DFT results

crystal, symmetry, theory, result
BiCuSeCl2, Cmcm, r²SCAN+D4, maximum zone-center phonon frequency without the nonanalytic correction 276 cm-1
NaICl4, I4/mcm, r²SCAN+rVV10, mass density 2.99 g/cm³; energy relative to the most stable decomposition products -5 meV per atom; cohesive energy 2.26 eV atom⁻¹